Relaxed structures from a DFT study of atomic H adsorbed on Si-terminated tetragonal MoSi2(112) precovered with 7.3 O per nm²

They can include metastable forms and reference structures, such as a clean host or a free molecule. Learned potentials proposed many of the starting structures, and made any amorphous part.

A slab (HMo24O9Si60), relaxed in rev-vdW-DF2 with the first 48 atoms held:
94
Lattice="12.8556 0 0 -3.222 9.6417 0 0 0 22.5" pbc="T T F"
Si 3.178 3.18 6
Si 9.606 3.18 6
Si -0.039 6.394 6
Si 6.389 6.394 6
Si 3.172 9.608 6
Si 9.6 9.608 6
Si 5.609 2.397 6.673
Si 12.036 2.397 6.673
Si 2.392 5.611 6.673
Si 8.82 5.611 6.673
Si -0.825 8.825 6.673
Si 5.603 8.825 6.673
Mo 1.581 1.583 7.321
Mo 8.009 1.583 7.321
Mo 4.793 4.797 7.321
Mo 11.22 4.797 7.321
Mo 1.576 8.011 7.321
Mo 8.004 8.011 7.321
Si 3.982 0.769 7.968
Si 10.41 0.769 7.968
Si 0.765 3.983 7.968
Si 7.193 3.983 7.968
Si 3.977 7.197 7.968
Si 10.404 7.197 7.968
Si 3.196 3.199 8.641
Si 9.624 3.199 8.641
Si -0.02 6.413 8.641
Si 6.407 6.413 8.641
Si 3.191 9.627 8.641
Si 9.619 9.627 8.641
Mo 5.597 2.385 9.289
Mo 12.024 2.385 9.289
Mo 2.38 5.599 9.289
Mo 8.808 5.599 9.289
Mo -0.836 8.813 9.289
Mo 5.591 8.813 9.289
Si 1.57 1.571 9.937
Si 7.997 1.571 9.937
Si 4.781 4.785 9.937
Si 11.209 4.785 9.937
Si 1.564 7.999 9.937
Si 7.992 7.999 9.937
Si 4 0.787 10.609
Si 10.428 0.787 10.609
Si 0.784 4.001 10.609
Si 7.212 4.001 10.609
Si 3.995 7.215 10.609
Si 10.423 7.215 10.609
Mo 9.614 3.184 11.232
Mo 3.19 9.608 11.188
Mo 9.585 9.627 11.21
Mo 3.176 3.198 11.32
Mo 0.014 6.384 11.283
Mo 6.39 6.421 11.329
Si 5.647 2.32 11.902
Si 11.979 2.338 11.933
Si 2.379 5.64 11.853
Si 5.561 8.843 11.886
Si 8.807 5.595 12.036
Si -0.858 8.848 11.985
Si 1.608 1.552 12.51
Si 8.063 1.632 12.548
Si 11.173 4.804 12.52
Si 4.884 4.782 12.603
Si 1.693 8.083 12.559
Si 8.041 8.094 12.621
Mo 4.048 0.774 13.14
Mo -2.404 7.268 13.12
Mo 7.181 3.953 13.153
Mo 4.02 7.197 13.2
Mo 10.365 0.818 13.252
Mo 0.766 3.938 13.263
Si -0.123 6.175 13.69
Si 3.052 2.866 14.002
Si 6.554 6.389 13.961
Si 3.038 5.162 14.207
Si -0.785 2.401 14.445
Si 5.727 2.449 14.439
Si 5.484 8.871 14.373
Si 9.1 3.802 14.659
O 10.386 2.677 14.829
H 0.49 4.951 14.762
O -0.597 7.313 14.788
O 12.074 0.75 14.885
Si 8.873 6.591 14.937
O 3.81 8.759 14.867
Si -0.157 8.997 15.008
Si 9.823 8.961 14.999
Si 5.559 0.008 15.052
O 6.113 1.445 15.737
O 9.35 5.11 15.657
O -1.603 9.457 15.717
O 8.98 7.902 16.01
O 1.204 8.881 16.022

A slab (Mo24O9Si60), relaxed in rev-vdW-DF2 with the first 48 atoms held:
93
Lattice="12.8556 0 0 -3.222 9.6417 0 0 0 22.5" pbc="T T F"
Si 3.178 3.18 6
Si 9.606 3.18 6
Si -0.039 6.394 6
Si 6.389 6.394 6
Si 3.172 9.608 6
Si 9.6 9.608 6
Si 5.609 2.397 6.673
Si 12.036 2.397 6.673
Si 2.392 5.611 6.673
Si 8.82 5.611 6.673
Si -0.825 8.825 6.673
Si 5.603 8.825 6.673
Mo 1.581 1.583 7.321
Mo 8.009 1.583 7.321
Mo 4.793 4.797 7.321
Mo 11.22 4.797 7.321
Mo 1.576 8.011 7.321
Mo 8.004 8.011 7.321
Si 3.982 0.769 7.968
Si 10.41 0.769 7.968
Si 0.765 3.983 7.968
Si 7.193 3.983 7.968
Si 3.977 7.197 7.968
Si 10.404 7.197 7.968
Si 3.196 3.199 8.641
Si 9.624 3.199 8.641
Si -0.02 6.413 8.641
Si 6.407 6.413 8.641
Si 3.191 9.627 8.641
Si 9.619 9.627 8.641
Mo 5.597 2.385 9.289
Mo 12.024 2.385 9.289
Mo 2.38 5.599 9.289
Mo 8.808 5.599 9.289
Mo -0.836 8.813 9.289
Mo 5.591 8.813 9.289
Si 1.57 1.571 9.937
Si 7.997 1.571 9.937
Si 4.781 4.785 9.937
Si 11.209 4.785 9.937
Si 1.564 7.999 9.937
Si 7.992 7.999 9.937
Si 4 0.787 10.609
Si 10.428 0.787 10.609
Si 0.784 4.001 10.609
Si 7.212 4.001 10.609
Si 3.995 7.215 10.609
Si 10.423 7.215 10.609
Mo 9.615 3.188 11.226
Mo 3.189 9.607 11.188
Mo 9.583 9.624 11.209
Mo 3.186 3.194 11.283
Mo 0.007 6.395 11.27
Mo 6.386 6.424 11.325
Si 2.39 5.621 11.835
Si 5.652 2.325 11.9
Si 11.985 2.348 11.942
Si 5.56 8.843 11.893
Si 8.819 5.594 12.043
Si -0.857 8.861 11.978
Si 1.625 1.573 12.539
Si 8.066 1.645 12.545
Si 11.214 4.838 12.539
Si 1.67 8.083 12.559
Si 8.041 8.095 12.627
Si 4.819 4.794 12.676
Mo 4.044 0.785 13.126
Mo 7.167 3.968 13.148
Mo -2.398 7.28 13.117
Mo 0.781 3.946 13.21
Mo 3.995 7.199 13.213
Mo 10.371 0.831 13.252
Si 0.012 6.178 13.747
Si 3.15 2.994 13.912
Si 6.541 6.398 13.953
Si 2.746 5.301 14.264
Si 5.696 2.47 14.434
Si 5.476 8.889 14.377
Si -0.769 2.452 14.488
Si 9.088 3.813 14.652
O 10.372 2.687 14.806
O -0.635 7.338 14.751
O 12.069 0.773 14.866
Si 8.877 6.605 14.933
O 3.798 8.784 14.858
Si 5.541 0.029 15.046
Si -0.175 9.014 14.998
Si 9.816 8.982 14.991
O 6.083 1.468 15.736
O 9.34 5.121 15.651
O -1.614 9.481 15.715
O 8.97 7.92 16.001
O 1.188 8.889 16.009
